Simulation summary

Formula & Case & Theory & Remark & Result \\
\hline
the reaction (CH3)2NNH2* → N(CH3)2* + NH2* on W(110) & - & RPBE//rev-vdW-DF2 & not checked against measurements & energy change of the surface reaction, each species adsorbed on its own -2.28 eV \\
dissociation of adsorbed HCHO into adsorbed CH$_2$ and O on Ni/Si-terminated NiSi(010) (b < a < c setting) & - & RPBE//rev-vdW-DF2 & not checked against measurements & energy change of the surface reaction, each species adsorbed on its own -0.96 eV \\
elementary step cyclo[CH$_2$CH$_2$CH$_2$CHCHCH]* → 1,3-CHD* + H* over Rh(211) & chd: 1,3-cyclohexadiene & optB88-vdW//rev-vdW-DF2 & not checked against measurements & energy change of the surface reaction, each species adsorbed on its own -0.28 eV \\
amorphous SiO$_2$ with a surface Si-CH$_3$ density of 4.1 nm⁻² & etch step (*O)3Si(CH3) + HF(g) + NH3(g) → (*O)2SiF(CH3) + *OH + NH3(g) (HF breaking the Si-O back bond, with NH3 as the proton's relay), at the Si that starts bonded to O at 1.61, O at 1.64, O at 1.66 and C at 1.84 Å, whose 1.66 Å bond breaks, 1.45 nm² cell & HSE06-D3(BJ)//r2SCAN+rVV10 with a CCSD(T) cluster correction & not checked against measurements; may include the release of crowding strain; one patch of a glass that a learned potential made; one site of one small amorphous model & E$_{rxn}$ (non-interacting products minus non-interacting reactants) -1.54 eV; energy change on forming the adsorbed products from the separated reactants -2.22 eV \\
WBr5* + SiH3* -> WBr4* + SiH3Br* on Si-terminated tetragonal WSi2 (112) & - & rev-vdW-DF2 & this method puts whole depositions too far uphill; the surface itself rearranges & energy change of the surface reaction, each species adsorbed on its own 0.66 eV \\
reaction AlH2(iPr-amd)* → AlH2* + iPr-amd* on Al/Co-terminated CoAl(110) & iPr-amd: N,N'-diisopropylacetamidinate & r2SCAN+rVV10//rev-vdW-DF2 & this method puts whole depositions too far uphill; the slab's lower magnetic state isn't used & energy change of the surface reaction, each species adsorbed on its own 1.18 eV \\
surface reaction Ru(acac)2(ads) + O(ads) → Ru(CH$_3$C(O)CHC(CH$_2$)O)(acac)(ads) + OH(ads) on Ru(10$\bar{1}$5) & acac: acetylacetonate & rev-vdW-DF2 & this method puts whole depositions too far uphill & energy change of the surface reaction, each species adsorbed on its own -0.31 eV \\
reaction CH$_3$C(O)$_2$CHC(CH$_3$)O* + O* → CH$_3$C(O)$_2$CHC(CH$_2$)O* + OH* on the Mo(111) surface & - & optB88-vdW//rev-vdW-DF2 & not checked against measurements & energy change of the surface reaction, each species adsorbed on its own 0.24 eV \\
dissociation step *(CH3)2NNH2 → *N(CH3)2 + *NH2 on the (111) facet of Ir & - & rev-vdW-DF2 & not checked against measurements & energy change of the surface reaction, each species adsorbed on its own -0.88 eV \\
β-Si3N4(0001) with 6.0 NH2 and 6.0 NH per nm² & reaction Hf-N-H* + TaCl5 → Hf-N-TaCl4* + HCl (next cycle's ligand exchange; following N-H* + HfCl4 → N-HfCl3* + HCl and then N-HfCl3* + NH3 → N-HfCl2(NH2)* + HCl and then N-HfCl2(NH2)* + NH3 → N-HfCl(NH2)2* + HCl and then N-HfCl(NH2)2* + NH3 → N-Hf(NH2)3* + HCl; the grafted Hf is bonded to one N and two NH2 of the surface), 1.50 nm² cell & rev-vdW-DF2//r2SCAN+rVV10 & not checked against measurements & reaction energy with both reactants and products at infinite separation -0.75 eV; best-site reaction energy including product desorption, from separated reactants to separated products (best of the sites found) -1.20 eV; pre-desorption reaction energy, from separated reactants to adsorbed products -2.37 eV; desorption energy of the volatile product 1.62 eV \\
uncovered monoclinic HfO$_2$($\bar{1}$11) & reaction Hf(NEtMe)4 → Hf(NEtMe)3* + NEtMe* (dissociative adsorption), 1.31 nm² cell & rev-vdW-DF2//r2SCAN+rVV10 & not checked against measurements & product energy referenced to the separated reactants -2.71 eV; reaction energy for the lowest-energy site found, from separated reactants to product -3.46 eV \\
δ-ZnCl2(100) & ligand transfer Cl* + H(Me2amd) → Me2amd* + HCl (Me2amd = N,N'-dimethylacetamidinate), which hands Me2amd to a top Zn atom (originally bonded to 4 Cl), 1.82 nm² cell & ωB97M-V//r2SCAN+rVV10 & not checked against measurements; other bonds change too; the product has a lower form & energy of the separated products relative to the separated reactants 1.65 eV \\
clean Cu(111) & reaction Cl* + SiMe3* → SiMe3Cl (ligand's removal by a reducing agent's fragment; following SiMe3Cl → SiMe3* + Cl*; the grafted Si is bonded to three Cu of the surface), 0.88 nm² cell & r2SCAN+rVV10 & not checked against measurements & energy of reaction to the separated products 1.04 eV; E$_{rxn}$, adsorbed final state, no desorption 0.47 eV; desorption energy of the volatile product 0.57 eV \\
RhF$_5$* ⟶ RhF$_4$* + F* at the Si-terminated (011) facet of RhSi (MnP structure type, lattice constants b < a < c) & - & r2SCAN+rVV10//rev-vdW-DF2 & this method puts whole depositions too far uphill & energy change of the surface reaction, each species adsorbed on its own -2.40 eV \\
amorphous Ta$_2$O$_5$ surface with an OH density of 4.7 nm⁻² & reaction C5H7O2* + H* → Hacac at a full inhibitor layer of acetylacetone (enol) (bound by Hacac + OH* → C5H7O2* + H2O; 3.1 per nm²), 1.27 nm² cell & ωB97M-V//r2SCAN+rVV10 & r2SCAN+rVV10 missed its lab check on layers' densities and losses; one patch of a glass that a learned potential made; other bonds change too; the gaseous product is hardly bound there; the slab has a lower form & reaction energy to the adsorbed products 1.31 eV \\
the reaction Co(acac)3* + H* → Co(acac)2* + Hacac* on Co/Si-terminated CoSi(100) & Hacac: acetylacetone (enol), acac: acetylacetonate & rev-vdW-DF2 & this method puts whole depositions too far uphill & energy change of the surface reaction, each species adsorbed on its own -1.44 eV \\
Si-rich hydrogenated amorphous silicon nitride (a-SiN:H, 13 at.% H, Si$_{52}$N$_{56}$H$_{16}$ supercell) & reaction Si-N + HF → Si-F + H-N of one molecule with one Si-N bond, at one 1.75 Å bond picked as typical, with the attacked Si bonded to 4 N, and the leaving N to 3 Si at angles of 118° and 127° to the bond & r2SCAN on r2SCAN+rVV10 geometries & the same calculation in r2SCAN+rVV10 missed its lab check on reaction energies; the glass is a bond-switching model; the attacked bond doesn't fully break & net reaction energy E$_{rxn}$ (reference: molecule in vacuum and empty glass matrix, negative values favorable) 0.80 eV \\
reaction Ti(N(CH3)2)2(NH2)* + H* → Ti(N(CH3)2)(NH2)* + HN(CH3)2* on N/Ti-terminated TiN(100) & - & RPBE//rev-vdW-DF2 & this method puts whole depositions too far uphill & energy change of the surface reaction, each species adsorbed on its own 0.03 eV \\
OH-covered Cu$_2$O(100) (5.6 bridging OH per nm²), a model for native Cu oxide & reaction Ru(C6H6)(chd) → Ru(C6H6)* + chd (Ru(C6H6)(chd) = (benzene)(1,3-cyclohexadiene)ruthenium), 1.43 nm² cell & r2SCAN+rVV10 & not checked against measurements & reaction energy to the fully separated products, referenced to the separated reactants 1.57 eV \\
Si(001) 2×1 surface without co-adsorbates & reaction Cl* + H* → HCl(g) (recombinative desorption) at the two atoms of one dimer (Si-Cl and C-H), 2.36 nm² cell & HSE06-D3(BJ)//r2SCAN+rVV10 & not checked against measurements & energy of reaction to the separated products 3.19 eV; E$_{rxn}$, adsorbed final state, no desorption 2.93 eV; desorption energy of the volatile product 0.26 eV \\
Al(C$_2$H$_5$)Br* → Al(C$_2$H$_5$)* + Br* on Al/Sc-terminated Al$_3$Sc(111) & - & optB88-vdW//rev-vdW-DF2 & this method puts whole depositions too far uphill & energy change of the surface reaction, each species adsorbed on its own -0.03 eV \\
the reaction Si(CH3)(N(C(CH3)(NCH3))(CH3))* → SiN(C(CH3)(NCH3))(CH3)* + CH3* on Co(0001) & - & optB88-vdW//rev-vdW-DF2 & not checked against measurements & energy change of the surface reaction, each species adsorbed on its own 0.51 eV \\
Si(110)-H surface & reaction H* + H* → H2(g) (recombinative desorption) at two bonded surface atoms (Ge-H and Ge-H), 1.25 nm² cell & RPBE//r2SCAN+rVV10 & not checked against measurements; other bonds change too; the surface rearranged as it relaxed & energy of reaction to the separated products 1.01 eV; E$_{rxn}$, adsorbed final state, no desorption 1.07 eV; desorption energy of the volatile product -0.07 eV \\
H-covered Si(001)-2×1 & reaction H* + H* → H2(g) (recombinative desorption) with one atom from each of two neighbouring top atoms that aren't dimerised (SiH-H and SiH-H), 2.36 nm² cell & RPBE//r2SCAN+rVV10 & not checked against measurements & energy of reaction to the separated products -0.09 eV; E$_{rxn}$, adsorbed final state, no desorption -0.06 eV; desorption energy of the volatile product -0.03 eV \\
bare C54-TiSi2(001) & etch step Cl2(g) → 2 Cl (each on 1 Ti) (Cl2 breaking its Cl-Cl bond), 1.57 nm² cell & rev-vdW-DF2//r2SCAN+rVV10 & not checked against measurements; the surface is metastable, as it has a lower form & energy of reaction, separated reactants to product -5.64 eV \\
elementary step SiI$_3$* + * → SiI$_2$* + I* on tetragonal MoSi$_2$(112) with Si termination & - & RPBE//rev-vdW-DF2 & not checked against measurements; a pose with a barely broken bond is lower & energy change of the surface reaction, each species adsorbed on its own -0.38 eV \\
the reaction SiClOCH(CH2N(CH3)2)(CH3)* → dmap* + SiCl* on Si-terminated NiSi2(111) & dmap: 1-dimethylamino-2-propoxide & r2SCAN+rVV10//rev-vdW-DF2 & not checked against measurements & energy change of the surface reaction, each species adsorbed on its own -0.21 eV \\
the reaction Hf(NH)Cl* → HfNCl* + H* on Hf/N-terminated HfN(100) & - & r2SCAN+rVV10//rev-vdW-DF2 & this method puts whole depositions too far uphill; the program warned about an electronic state & energy change of the surface reaction, each species adsorbed on its own 0.29 eV \\
H elimination from cyclo[CH(SiH$_2$)CHCHCHCH]* to give cyclo[CH(SiH)CHCHCHCH]* + H* on the Si-terminated (011) face of IrSi (b < a < c) & - & r2SCAN+rVV10//rev-vdW-DF2 & not checked against measurements & energy change of the surface reaction, each species adsorbed on its own -0.09 eV \\
decomposition of adsorbed cyclic CH(SiCl$_2$)CHCHCHCH to adsorbed cyclopentadienyl and adsorbed SiCl$_2$ on the silicon-terminated (011) surface of PtSi (axes ordered b < a < c) & - & RPBE//rev-vdW-DF2 & not checked against measurements & energy change of the surface reaction, each species adsorbed on its own 0.34 eV \\
amorphous InGaZnO$_4$ surface with an OH density of 6.9 nm⁻² & reaction O-H* + O-SiCl3* → (O)2SiCl2* + HCl (later ligand exchange; following O-H* + SiCl4 → O-SiCl3* + HCl; the grafted Si is bonded to one O of the surface), 1.16 nm² cell & ωB97M-V//r2SCAN+rVV10 & not checked against measurements; may be largely strain; one patch of a glass that a learned potential made & energy of reaction to the separated products 0.14 eV; E$_{rxn}$, adsorbed final state, no desorption -0.26 eV; desorption energy of the volatile product 0.40 eV \\
surface decomposition of SiH$_2$N(CH$_3$)$_2$* to SiHN(CH$_3$)$_2$* + H* on the Si termination of NbSi$_2$(10$\bar{1}$2) & - & RPBE//rev-vdW-DF2 & not checked against measurements & energy change of the surface reaction, each species adsorbed on its own -0.05 eV \\